Computed values

r2SCAN+rVV10 gives the band of the antisymmetric Si-O stretch of O bonded to two Si (one mode per cell) at the reacting site after the step O-H* + SiMe3(NMe2) → O-SiMe3* + HNMe2 on α-cristobalite SiO2(101) with a single-silanol density of 4.9 nm⁻² (cell covering 1.6 square nanometres) (remark: such values missed their lab check in r2SCAN+rVV10; the product may have lower forms) a harmonic wavenumber of 1083 cm-1 and a harmonic wavenumber with D in place of H of 1083 cm-1.